Computed values

Crystal & Space group & System & Functional & Remark & Electron affinity [eV] \\
\hline
Janus SnSSe & P3m1 & sheet, 4 layers & PBE+D3 & doubtful & 5.06 \\